MnNb$_3$N$_4$ (Pm-3m) by r2SCAN meta-GGA => total magnetic moment per atom 0.4 Bohr magnetons per atom
TlCrCl$_3$ (Cc) by r²SCAN+U+rVV10 => total magnetic moment per atom 0.0 Bohr magnetons per atom